Computed values

At the r2SCAN level, orthorhombic CaAlCuS<sub>3</sub> (space group Cmcm, no. 63) shows a m<sub>e</sub>* of 0.62 m₀.
At the GW (G0W0@PBEsol) level, rhombohedral B<sub>2</sub>PAs (space group R3m, no. 160) (-1.2% isotropic strain within the (10-10) plane) shows a calculated band gap of 1.58 eV.
According to r2SCAN+D3(BJ), TaMo3S7Te (space group P3m1) (+4.5% shear strain between [11-20] and [1-100]) has an average nearest-neighbor distance ⟨d<sub>NN</sub>⟩ of 2.428 Å, a shortest Mo–X distance (X in the first shell) of 2.376 Å and a maximum first-shell Mo–neighbour separation r<sub>max</sub> of 2.441 Å.
According to LDA, MnPdP (space group P-62m) (spins up-up-down) has a magnetic moment of 0.26 μB per atom.
According to r2SCAN, monoclinic Mn<sub>2</sub>SiGe (space group P2<sub>1</sub>, no. 4) (-1.6% isotropic strain within the (001) plane) has a DOS near E<sub>F</sub> (about ±0.2 eV) of 0.323 states/eV per atom, a spin polarization near E<sub>F</sub> of -40.25 % and a maximum local spin moment of 2.366 μB.
According to HISS, Pd3FePt4 (space group P4/mmm) (on the lattice of Mn3FePt4) has a calculated band gap of 0.00 eV.
According to MACE-MPA-0 (machine-learned potential), trigonal LaPtGaO<sub>6</sub> (space group P312, no. 149) has a C44 of 47.84 GPa, a ν (Hill average) of 0.349, a longitudinal sound velocity v<sub>l</sub> (polycrystalline) of 5.124 km s⁻¹, a transverse sound velocity v<sub>t</sub> of the polycrystalline aggregate of 2.465 km s⁻¹ and a θ<sub>D</sub> from elastic constants of 345.2 K.
At the optPBE-vdW level, tetragonal MnAl<sub>2</sub> (space group P4/mmm, no. 123) shows an E<sub>f</sub> of -0.24 eV atom⁻¹.
At the PBEsol level, monoclinic Co<sub>3</sub>NiAl<sub>2</sub> (space group Cm, no. 8) shows a volume per atom of 11.2 Å3/atom.
At the WC level, tetragonal Rb<sub>3</sub>TcO<sub>4</sub> (space group I-42m, no. 121) (-1% uniaxial deformation along [100]) shows a m<sub>e</sub>* of 1.45 m₀.
At the PBEsol level, tetragonal MgPd<sub>5</sub>Zn<sub>2</sub> (space group I4/mmm, no. 139) (remark: without LO-TO splitting) shows a highest Γ-point phonon frequency of 267 cm^-1.
At the SevenNet-0 (machine-learned potential) level, orthorhombic Nb<sub>5</sub>Pd (space group Cmmm, no. 65) shows a shear modulus (VRH average) of 16.56 GPa, a Young's modulus (Voigt–Reuss–Hill average) of 48.27 GPa, a ν (Hill average) of 0.457, a longitudinal sound velocity v<sub>l</sub> (polycrystalline) of 4.863 km s⁻¹, a transverse sound velocity v<sub>t</sub> of the polycrystalline aggregate of 1.366 km s⁻¹ and a θ<sub>D</sub> from elastic constants of 177.6 K.
At the rVV10 level, monoclinic WSn<sub>2</sub>S<sub>4</sub>Se<sub>2</sub> (space group C2/m, no. 12) shows a DOS near E<sub>F</sub> (about ±0.2 eV) of 0.484 states/eV per atom.
According to PBEsol, rhombohedral Be<sub>2</sub>Zn<sub>3</sub>SSe<sub>4</sub> (space group R3m, no. 160) has an E<sub>f</sub> of -0.70 eV atom⁻¹.
At the HLE17 level, cubic Ag<sub>2</sub>HfSO<sub>6</sub> (space group Fm-3m, no. 225) (at a pressure of 5 GPa) shows a calculated direct gap E<sub>g</sub>,dir of 2.843 eV.
At the r2SCAN level, orthorhombic Fe<sub>14</sub>AlSn (space group Cmmm, no. 65) (-1% isotropic strain within the (010) plane) (remark: doubtful) shows a strain energy of 2.228 meV atom⁻¹ and a mean in-plane stress σ<sub>∥</sub> (positive = tensile) of -3.180 GPa.